Within r²SCAN+SOC, VCu3 (Pm-3m, No. 221) is found to have a calculated E_gap of 0.00 eV. Within WC, V5RuGe2 (P-4m2, No. 115) (-1.6% axial strain in the [100] direction) is found to have a calculated E_gap of 0.00 eV. La2SiBr2 (R-3m, No. 166) was studied in DD-r²SCANH, where its calculated E_gap equals 0.90 eV. ordered TiRhGa0.5Al0.5 (P-6m2, No. 187) was studied in DFT-HSE06, where its calculated E_gap equals 0.00 eV. Within DFT-PBEsol, titanium tritelluride (P4/mmm, No. 123) ((110) plane strained biaxially by -2%) is found to have a calculated E_gap of 0.00 eV. TiPtTe4 (P2/m, No. 10) (P = 1.5 GPa) was studied in DFT (LDA), where its calculated E_gap equals 0.00 eV. potassium hexafluoroaluminate (R-3, No. 148) was studied in evGW0@r²SCAN, where its calculated E_gap equals 11.29 eV. CdZn2S3 (P3m1, No. 156) was studied in DFT-HSE06, where its calculated E_gap equals 2.38 eV. Within DFT-HSE06, UCr2 (Imma, No. 74) is found to have a calculated E_gap of 0.00 eV. Within DFT-HSE06, Mg4Sb2N (I4/mmm) is found to have a calculated E_gap of 0.00 eV. Within vdW-DF-cx, Ni5CuGa4 (P4/mmm, No. 123) is found to have a calculated E_gap of 0.00 eV. Within DD-r²SCANH, stannite Cu2ZnSiS4 (I-42m) is found to have a calculated E_gap of 2.63 eV. In experiments on Cu2ZnSiS4 (orthorhombic, wurtzite-derived, Pmn21), the band gap is 2.94 eV.